Computed values

Formula  Space group  Case  Theory  Result
La2YGa3N6  C2  -  r2SCAN  volume per atom 14.7 Å³ per atom
MgAl10O16  R3m  H substituting for O (site 1 of 8), 1 in 16  HSE06  theoretical widest band gap in the vicinity of the Fermi level 3.631 eV; theoretical occupied-unoccupied gap 1.533 eV; total magnetization of the cell 1 μ_B; largest atomic spin magnetic moment 0.093 μ_B